1. Sn2TiSiS6 [P-1, #2], spin-unpolarized: r2SCAN+rVV10 formation enthalpy -0.86 eV/atom
2. Ti11SrO20 [P-1, #2]: r2SCAN+U magnetic moment 0.00 μB/atom
3. MoZn2O5 [C2, #5]: r²SCAN computed band gap 1.03 eV
4. RuCu2O5 [P2/m, #10]: HSE06 (remark: the magnetic order is undecided) magnetic moment 0.12 μB/atom
5. GeIrO3 [P-31m, #162]: r²SCAN magnetic moment 0.00 μB/atom
6. CmPS3 [P21/c, #14]: r2SCAN+rVV10 density ρ 5.55 g/cm³, formation energy with respect to competing phases 151 meV atom⁻¹, cohesive energy per atom 4.55 eV/atom
7. ordered Bi2Te0.5S2.5 [P21/m, #11]: r2SCAN+rVV10 volume 26.7 Å3/atom
8. Ga3Br5 [P4/mmm, #123]: r2SCAN+rVV10 density ρ 4.71 g/cm³, formation energy with respect to competing phases 226 meV atom⁻¹, cohesive energy per atom 2.62 eV/atom, total DOS at the Fermi energy 0.11 per eV per atom
9. Nb4Si3 [C2/c, #15]: r²SCAN formation enthalpy -0.68 eV/atom
10. AgTa2Te4 [C2/m], no spin: r2SCAN+rVV10 formation enthalpy -0.34 eV/atom
11. BeGeSb2 (114) surface [I-42d, #122]: r2SCAN+rVV10 surface energy σ 0.88 J m⁻²
12. Au2Ta2Ge [P4/mbm, #127]: r²SCAN volume 18.0 Å3/atom
13. V3Sb4 [C2/m, #12]: r2SCAN+rVV10 computed band gap 0.00 eV
14. K2ZrCl3F3 [P-3]: r²SCAN rigidity modulus 8 GPa, Young's modulus (Y) 19 GPa
15. CaLi4SeI4 [P3m1, #156]: r²SCAN density ρ 3.49 g/cm³, formation energy with respect to competing phases 37 meV atom⁻¹, cohesive energy per atom 3.13 eV/atom
16. Mo2Ba3O9 [R-3c, #167]: r2SCAN+rVV10 magnetic moment 0.00 μB/atom